wurtzite aluminium nitride, Na$_{\mathrm{Al}}$, defect charge -2, conc. 1E20 cm-3, w/o free-carrier scattering, directional avg.; HSE06 (partly with r²SCAN force constants) + T-matrix and Boltzmann transport (remark: the same calculation in r2SCAN missed its lab check on dopants that give free carriers); lattice thermal conductivity at 300 K (with only the defect's mass change): 335 W/(m K)
transformation of H$_3$PO$_4$ + Si(OH)$_2$(GeH$_3$)$_2$ into Si(OH)$_2$(GeH$_3$)(OP(O)(OH)$_2$) + GeH$_4$ with H2O as the solvent, undissociated solutes at 1 mol L⁻¹ in pure water, no explicit solvent molecules; DLPNO-CCSD(T)/CBS//B3LYP-D4 plus ωB97M-V/SMD solvation (remark: checked against only a few measurements); Gibbs energy of reaction at 25 °C: -104.2 kJ/mol
Ru(acac)3 adsorbed on β-Si3N4(0001) with 6.0 F and 6.0 NH per nm², coverage 0.67 per nm², intact; r²SCAN+rVV10; shortest nonbonded distance from adsorbate C to surface F: 2.77 Å; largest change in Ru-O bond length on adsorption: 0.025 Å
(La, Al) co-substituted perovskite SrTiO$_3$ (1 La on Sr sites and 1 Al on Ti sites per 4 formula units), lowest arrangement found, (110) film clamped to the lattice of SrRuO3, space group P1, pseudocubic axes a ≤ b; r²SCAN+rVV10 (remark: not checked against measurements; functionals disagree on how polar it is; for one orientation of the dopants; the cell is polar, so this may be a frozen ferroelectric's response; its symmetry isn't settled; omits the quantum motion that keeps real SrTiO3 non-polar; includes local shifts around the defects); ionic polarization from formal charges: 1.4 μC/cm²
breakdown of CH$_3$C(C)CHC(C)C already adsorbed on ruthenium (0001) into CH$_3$C(C)CHCC* and adsorbed C; harmonic transition-state theory on rev-vdW-DF2 (remark: this method missed its lab check on barriers); log10 of the forward rate constant in s⁻¹ (200 °C): 4.0; log10 of the forward rate constant in s⁻¹ (300 °C): 5.7; log10 of the forward rate constant in s⁻¹ (400 °C): 6.9; log10 of the backward rate constant in s⁻¹ (300 °C, per site at unit coverages): 2.8
reaction H2* + Cl* → HCl* + H* on Si-terminated TiSi(210) (axes b < c < a); RPBE//rev-vdW-DF2; activation barrier from the separately adsorbed reactants: 1.39 eV
amorphous In-Ga-Zn oxide (In:Ga:Zn = 2:1:3), O atom (bonded to 1 In, 2 Ga and 1 Zn; 3.35 Å from the defect) at interstitial H (charge +1; as a hydroxyl; nearest metals Zn at 2.5 Å, In at 2.7 Å, In at 2.7 Å, In at 2.7 Å and Zn at 2.9 Å); LAK on r²SCAN geometries (remark: such values missed their lab check; a learned potential made the glass; includes a lasting rearrangement of the glass); quadrupole coupling C_Q of ¹⁷O: 2.27 MHz
melt-quenched amorphous InGaZnO$_4$ (quench rate 270 K/ps), O atom (bonded to 1 In, 1 Ga and 1 Zn; 3.99 Å from the defect) at interstitial H (charge +1; as a hydroxyl; nearest metals Zn at 2.4 Å, Zn at 2.6 Å, In at 2.7 Å, Ga at 3.0 Å and In at 3.0 Å); r2SCAN meta-GGA (remark: not checked against measurements; a learned potential made the glass; includes a lasting rearrangement of the glass; without the cell's charged background, about 0.2 eV higher per unit of positive charge; with the core hole its sign may differ); initial-state O 1s binding-energy shift (relative to its element's mean in the defect-free film): 0.20 eV; initial-state O 1s binding-energy shift (relative to the same atom without the defect): 0.23 eV
interstitial H in amorphous In-Ga oxide (In:Ga = 3:1), mean over sites; r2SCAN meta-GGA (remark: a learned potential made the glass; not checked against measurements; the RPA puts such levels lower in energy; some of its traps are shallow in r2SCAN, and may ionise in a larger cell); transition level below conduction band (+1/-1): -1.15 eV; transition level below conduction band (+1/-1, after any downhill hop at each charge): -1.14 eV; transition level below conduction band (+1/-1, counting only the hydride at -1): -1.39 eV
bare C54 TiSi$_2$(001) surface, reaction Hf(NMe2)4 → C8H23HfN4* + H* (by C-H scission; Hf(NMe2)4 = tetrakis(dimethylamido)hafnium) at a full inhibitor layer of butanethiol (bound by BuSH → C4H9S* + H*; 5.1 per nm²), less one molecule per cell,, A = 1.57 nm² per cell; rev-vdW-DF2//r²SCAN+rVV10 (remark: not checked against measurements; a product has no bond to the surface, and might desorb; the slab has a lower form); reaction energy (from the separated reactants to the adsorbed products): 1.10 eV
gaseous InHMeCl, name: chlorohydrido(methyl)indium; CCSD(T)//ωB97X-D3(BJ) (remark: not checked against measurements); vertical ionization energy: 10.26 eV; adiabatic ionization energy: 9.35 eV; vertical electron affinity: 0.16 eV; adiabatic electron affinity: 0.94 eV; anion vertical detachment energy: 1.83 eV
reaction iPr-amd* + O* → CH3CH(CH2)NC(CH3)NCH(CH3)CH3* + OH* on Co(0001), iPr-amd: N,N'-diisopropylacetamidinate; harmonic transition-state theory on rev-vdW-DF2 (remark: this method missed its lab check on barriers); log10 of the forward rate constant in s⁻¹ (200 °C, per site at unit coverages): -1.5; log10 of the forward rate constant in s⁻¹ (300 °C, per site at unit coverages): 0.8; log10 of the forward rate constant in s⁻¹ (400 °C, per site at unit coverages): 2.5; log10 of the backward rate constant in s⁻¹ (300 °C, per site at unit coverages): 2.1
pristine NiAl(110), Si atom (bonded to H and N, and to 2 Ni of the surface) of intact adsorbed SiH3(NEt2), adsorbed at a surface density of 1.08 × 10¹⁴ per cm²; PBEsol ΔSCF on r²SCAN+rVV10 geometries (remark: not checked against measurements); core-level Si 2p3/2 binding-energy shift (relative to Si bonded to 3 H and N in gaseous SiH3(NEt2), after adding the adsorbate-free surface's work function): -1.04 eV
Si0.5Ge0.5(100), with OH on each dimer's Si and H on its Ge, on alternate sides of the row, reaction aniline → NHPh* + H* (by N-H scission, opening one of the surface's Si-Ge bonds), A = 1.22 nm² per cell; ωB97M-V//r²SCAN+rVV10 (remark: not checked against measurements; one random arrangement of the alloy); reaction energy (from the separated reactants to the adsorbed products, with the surface annealed): -1.04 eV
Si adatom on the CsCl-type RuSi(111) surface with Si termination, lowest-energy termination, no surface reconstruction; r²SCAN + transition-state theory with r²SCAN vibrations (remark: this method missed its lab check on pure metals' adatoms; this ideal face wouldn't be stable in equilibrium); log10 of the defect's own diffusion coefficient in cm²/s at 300 °C: -9.3
monoclinic HfO$_2$($\bar{1}$11) hydroxylated to 2.3 bridged and 2.3 terminal OH groups/nm², surface Hf atom (bonded to 6 O, and to F of the adsorbate; 1.9 Å below the adsorbate-free surface's top heavy atom) beside intact adsorbed HF, adsorbed at a surface density of 0.76 × 10¹⁴ per cm²; r²SCAN on r²SCAN+rVV10 geometries (remark: at best metastable, as a reacted form is lower); Bader charge of Hf (ground state): 2.65 e; Bader charge of Hf (with the core hole, counting its charge): 2.79 e
isolated H⁰–Ir⁰ atom pair, lowest unrestricted SCF solution located; scalar-relativistic r²SCAN; net number of unpaired spins (1 Å apart): 2; net number of unpaired spins (1.1 Å apart): 2; net number of unpaired spins (1.2 Å apart): 2; net number of unpaired spins (1.3 Å apart): 2
hexagonal gallium(III) nitride, O$_{\mathrm{i}}$, q = +1, 1 unpaired spin; r2SCAN meta-GGA; on-site force constant of O (softest direction): 2.8 eV/Å²; on-site force constant of O (intermediate direction): 17.0 eV/Å²; on-site force constant of O (stiffest direction): 41.8 eV/Å²
perovskite (SrTiO$_3$)_4 containing 1 substitutional Ba at Sr positions, (110) film clamped to the lattice of SrRuO3, space group Pm; r²SCAN+rVV10 (remark: not checked against measurements; functionals give different space groups; for one orientation of the dopants); mean bond length of Ba: 2.793 Å; shortest bond of Ba: 2.743 Å; effective coordination number of Ba: 12.0; largest displacement of Ba from its ideal site: 0.05 Å; mean bond length of Sr: 2.759 Å; shortest bond of Sr: 2.694 Å
monoclinic ZrO2 in P21/c, As on Zr's site, charge +1, atom: Zr with 7 O at 2.04 to 2.32 Å, 3.9 Å from the defect; HSE06 ΔSCF on r²SCAN geometries (remark: such values missed their lab check, which had only other elements); core-level Zr 3d binding-energy shift (relative to the perfect crystal): 0.47 eV
single Sn_Si defect 4.4 Å beneath the Si-terminated t-MoSi$_2$(112) surface; r²SCAN+rVV10 on rescaled rev-vdW-DF2 geometries (remark: the same calculation in rev-vdW-DF2 missed its lab check on pure metals); substitution energy (Sn taken from solid α-Sn, Si returned to solid Si): 1.89 eV
the aqueous cleavage of the Sn-O bond of Sn(OH)3-OSi(OH)3 (a cluster model of a silicate of Sn) by HF with H3O⁺, 3 further explicit waters, etchant at 1 mol/L, its parts already together, a path on which the metal first binds the new group; ωB97M-V/C-PCM//B3LYP-D4 (remark: this method missed its lab check; includes the metal's uptake of water; the metal may hold too few waters; forms with a further bridge, which can be much lower, were left out); Gibbs energy of the reactant complex relative to the separated reactants (25 °C): -76.4 kJ/mol; Gibbs energy of the first transition state relative to the separated reactants (Sn-F forms, 25 °C): -30.3 kJ/mol; Gibbs energy of the first intermediate relative to the separated reactants (with the bond whole and a new group other than water on the metal, 25 °C): -109.9 kJ/mol; Gibbs energy of the second intermediate relative to the separated reactants (with the bond whole and a new group other than water on the metal, 25 °C): -72.2 kJ/mol; Gibbs energy of the third transition state relative to the separated reactants (Sn-O breaks, 25 °C): -19.7 kJ/mol; Gibbs energy of the product complex relative to the separated reactants (25 °C): -75.0 kJ/mol
c-elemental silicon, Sb$_{\mathrm{Si}}$–V$_{\mathrm{Si}}$ complex, charge 0, spin 1/2, about Cs symmetry, nucleus: Si with 4 Si at 2.34 to 2.38 Å, 5.92 Å from the atom with the most spin, mean of 2 alike; PBEsol on HSE06 geometries (remark: the ground state is unsure); net spin on the atom (in its Voronoi cell): 0.019 electrons
Ca-doped, O-deficient tetragonal Hf$_{0.5}$Zr$_{0.5}$O$_2$ (P42/nmc) with Ca on 3.12% of cation sites and compensating vacancies on 1.56% of O sites, in-plane lattice fixed to the polar phase's (111) plane at +2% biaxial strain, most stable orientation of this phase, one Zr$_{16}$Hf$_{15}$CaO$_{63}$ special quasirandom structure; r²SCAN+rVV10 (remark: the tetragonal cell is distorted, and is tetragonal only on average); density: 7.936 g/cm³; effective polar phonon frequency: 220 cm-1
near-interface Si dangling bond backed by three Si, HfO$_2$ on Si(001), 0.7 Å into the Si from interface 2, the lower (001) face of Si against HfO2, total charge 0, reaction: Si-H → bare Si + H in a nearby bond; HSE06 hybrid DFT (remark: one path at one site in one model; this method missed its lab check); forward barrier: 1.89 eV
dissociative ionization of gaseous Ag(NH$_3$) by electron impact yielding Ag⁺ + NH$_3$ + 2 e⁻; r²SCAN-D4//ωB97X-D3(BJ) (remark: not checked against measurements); thermochemical threshold energy at 0 K: 8.11 eV
amorphous 5:1:3 indium-gallium-zinc oxide, In atom (bonded to 5 O; 2.07 Å from the defect) at an O vacancy holding one H (charge +1; as H on metal; the missing O was bonded to 3 In and 1 Zn; nearest metals Zn at 1.6 Å, In at 2.1 Å, In at 2.6 Å, Zn at 3.0 Å and In at 3.0 Å); LAK on r²SCAN geometries (remark: such values missed their lab check, which had only other elements; a learned potential made the glass; the sign means little, as η is near 1); quadrupole coupling C_Q of ¹¹⁵In: 181 MHz
amorphous In-Ga-Zn oxide (In:Ga:Zn = 1:3:2), In atom (neighbours O at 2.05, 2.05, 2.11, 2.24 and 2.35 Å; nearest metal Zn at 3.17 Å), defect-free, quenched sample 4; LAK ΔSCF on r²SCAN geometries (remark: not checked against measurements; a learned potential made the glass); core-level In 3d binding-energy shift (relative to its element's mean in the defect-free film): 0.09 eV
amorphous SiO2 with 4.1 OH per nm², C atom (in a molecule with no bond to the surface; bonded to 3 H and C; 0.7 Å below the adsorbate-free surface's top heavy atom; one of 2 alike) of intact adsorbed (3-aminopropyl)triethoxysilane, coverage 0.69 per nm²; r²SCAN ΔSCF on r²SCAN+rVV10 geometries (remark: its lab check passed, but had no case like this; one small patch, and a learned potential made the glass; the surface is metastable, as it has a lower form); core-level C 1s binding energy (from the vacuum level of the adsorbate-free surface, calibrated to one measured line): 290.19 eV
AlN (wurtzite), Gd content 33.3% of cation sites, (0001) film, 0% biaxial strain, Al$_{32}$Gd$_{16}$N$_{48}$ SQS cell, homogeneous polarization switching via the h-BN-like structure; r²SCAN+rVV10 (remark: not checked against measurements); switching barrier: 374.4 meV per formula unit; energy of the reversed state relative to the start, with the dopants left in place: 2.4 meV per formula unit
isolated Sn⁰–Cs⁰ atom pair, zero of energy at infinitely separated atoms, lowest electronic state obtained; scalar-relativistic PBE0 (remark: not checked against measurements); interaction energy (1.4 Å apart): 68.64 eV; interaction energy (1.5 Å apart): 48.58 eV; interaction energy (1.6 Å apart): 34.44 eV; interaction energy (1.8 Å apart): 17.20 eV; interaction energy (2 Å apart): 8.410 eV; interaction energy (2.2 Å apart): 3.924 eV
coherently strained In$_{0.5}$Ga$_{0.5}$P on GaAs(001), In atom (bonded to 4 P at 2.52 Å; 7.7 Å into the In0.5Ga0.5P from the interface) in a stack; PBEsol ΔSCF on HSE06 geometries (remark: atoms' shifts narrowly missed their lab check; one small model of the interface; the alloy is an ordered stand-in); core-level In 3d binding-energy shift (relative to the mean line inside the In0.5Ga0.5P): -0.01 eV; initial-state part of the In 3d shift (relative to the mean line inside the In0.5Ga0.5P): -0.01 eV; final-state (screening) part of the In 3d shift (relative to the mean line inside the In0.5Ga0.5P): 0.00 eV